When a Zn atom (with a share of the trapped electrons; neighbours O at 1.96, 1.96 and 2.19 Å; nearest metal Ga at 2.51 Å; 1.58 Å from the defect) at an O vacancy holding one H (charge -1; as H on metal; the missing O was bonded to 1 Ga and 2 Zn; nearest metals Zn at 1.6 Å, Ga at 1.7 Å, Zn at 2.1 Å, Zn at 3.2 Å and Ga at 3.3 Å) in amorphous In-Ga-Zn oxide (In:Ga:Zn = 1:1:2) is calculated with LAK ΔSCF on r²SCAN geometries (remark: not checked against measurements; a learned potential made the glass; it may ionize in a larger cell; metals trap two of the electrons, and in HSE06 such forms are almost never as stable as charge +1; without the cell's charged background, about 0.2 eV higher per unit of positive charge), the ΔE$_B$(Zn 2p) with respect to the pristine-film Zn average is -0.48 eV.